| Crystal | Symmetry | Theory | Volume [Å³ per atom] |
|---|---|---|---|
| monoclinic CsNiScS₃ | P2₁/m, No. 11 | r2SCAN+rVV10 | 24.7 |